{"compound": "AlN: AlN with 2 C and 1 H added, structure 9d6d98", "method": "DFT (r2SCAN)", "energy relative to the starting structure [eV]": -4.71}
{"compound": "CsRb₃Nb₄Cl₂₄", "space_group": "P2, monoclinic", "method": "DFT (r2SCAN)", "average volume per atom [Å³ per atom]": 29}